DFT results

## Ba2CuZn [R3m], (11-20) surface, 4.5 Å film
vdW-DF results
remark: doubtful: it includes the strain energy of another functional's geometry
specific surface energy: 0.7 J/m^2